Computed values

Ba2SnPbHf4O12 (space group Pmm2) was studied in revPBE, where its theoretical electronic band gap equals 3.36 eV.